Simulation summary

We ran r2SCAN+rVV10 on GePbSn2Te4 in Pm, no. 6 and found that its rigidity modulus is 16 GPa and its Young's modulus (Y) is 39 GPa.
When CaMg2Sb2 in P-3m1, no. 164 is calculated with r2SCAN, the rigidity modulus is 30 GPa and the Young's modulus (Y) is 72 GPa.
We ran r2SCAN on AgAlGeSe4 in I-4, no. 82 and found that its rigidity modulus is 19 GPa and its Young's modulus (Y) is 47 GPa.
We ran r2SCAN on B2NZr2 in P-6m2, no. 187 and found that its rigidity modulus is 181 GPa and its Young's modulus (Y) is 434 GPa.
When GeIn4S8 in F-43m, no. 216 is calculated with r2SCAN+rVV10, the rigidity modulus is 17 GPa and the Young's modulus (Y) is 45 GPa.
When AuGa8Mg2 in P4/mmm, no. 123 is calculated with r2SCAN, the rigidity modulus is 6 GPa and the Young's modulus (Y) is 18 GPa.
We ran r2SCAN on LaO6Rh3 in Pnma, no. 62 and found that its rigidity modulus is 70 GPa and its Young's modulus (Y) is 188 GPa.
When InNb3Zr2 in P4/mmm, no. 123 is calculated with r2SCAN, the rigidity modulus is 27 GPa and the Young's modulus (Y) is 74 GPa.
We ran r2SCAN+rVV10 on NaBiW2O8 in P-1 and found that its rigidity modulus is 32 GPa and its Young's modulus (Y) is 83 GPa.
We ran r2SCAN+U on FeNbO4 in Pbcn, no. 60 and found that its rigidity modulus is 80 GPa and its Young's modulus (Y) is 211 GPa.
We ran PBEsol on Al3Mg in R-3m, no. 166 and found that its rigidity modulus is 32 GPa and its Young's modulus (Y) is 83 GPa.
When Rb3Po4O12 in Im-3m is calculated with r2SCAN, the rigidity modulus is 87 GPa and the Young's modulus (Y) is 211 GPa.
We ran r2SCAN+U on MoReO6 in Fm-3m and found that its rigidity modulus is 131 GPa and its Young's modulus (Y) is 334 GPa.
We ran r2SCAN+rVV10 on FNO2 in Fmm2, no. 42 and found that its rigidity modulus is 5 GPa and its Young's modulus (Y) is 13 GPa.
When Ti3SnO7 in P-1 is calculated with r2SCAN, the rigidity modulus is 72 GPa and the Young's modulus (Y) is 184 GPa.
When Mg2CdV2O8 in P21/c is calculated with r2SCAN, the rigidity modulus is 28 GPa and the Young's modulus (Y) is 76 GPa.
We ran r2SCAN on Na3O12SrTa4 in Im-3, no. 204 and found that its rigidity modulus is 109 GPa and its Young's modulus (Y) is 263 GPa.
We ran r2SCAN on As2CuFeSr in Cccm, no. 66 and found that its rigidity modulus is 29 GPa and its Young's modulus (Y) is 76 GPa.
We ran r2SCAN on BBe2CuS4 in I-42m, no. 121 and found that its rigidity modulus is 70 GPa and its Young's modulus (Y) is 173 GPa.
When BiSe2Tl in P-3m1, no. 164 is calculated with r2SCAN+rVV10, the rigidity modulus is 19 GPa and the Young's modulus (Y) is 51 GPa.
When DyGa3 in R-3m, no. 166 is calculated with r2SCAN, the rigidity modulus is 50 GPa and the Young's modulus (Y) is 123 GPa.
We ran r2SCAN on CoNb4Ni in P4/mcc, no. 124 and found that its rigidity modulus is 60 GPa and its Young's modulus (Y) is 165 GPa.
We ran r2SCAN on CuAlTe2 in P-4m2 and found that its rigidity modulus is 27 GPa and its Young's modulus (Y) is 70 GPa.
When Sc5Si2S3 in C2/m is calculated with r2SCAN, the rigidity modulus is 64 GPa and the Young's modulus (Y) is 155 GPa.
When Au2SbSn in P-6m2, no. 187 is calculated with r2SCAN, the rigidity modulus is 19 GPa and the Young's modulus (Y) is 53 GPa.
We ran r2SCAN+rVV10 on Bi2CaSe6Y7 in Fm-3m, no. 225 and found that its rigidity modulus is 42 GPa and its Young's modulus (Y) is 106 GPa.
When GaHf7O in P3m1, no. 156 is calculated with r2SCAN, the rigidity modulus is 66 GPa and the Young's modulus (Y) is 169 GPa.
When C3SiTi4 MAX phase is calculated with r2SCAN, the rigidity modulus is 161 GPa and the Young's modulus (Y) is 384 GPa.
We ran r2SCAN+rVV10 on HO2V in Cmc2_1, no. 36 and found that its rigidity modulus is 47 GPa and its Young's modulus (Y) is 119 GPa.
When Cu3FeHfLaO12Ti2 in P-1, no. 2 is calculated with r2SCAN+U, the rigidity modulus is 113 GPa and the Young's modulus (Y) is 287 GPa.
We ran r2SCAN on CuF24Ni8 in P1, no. 1 and found that its rigidity modulus is 39 GPa and its Young's modulus (Y) is 96 GPa.
When B2S4W in R3m, no. 160 is calculated with r2SCAN+rVV10, the rigidity modulus is 46 GPa and the Young's modulus (Y) is 109 GPa.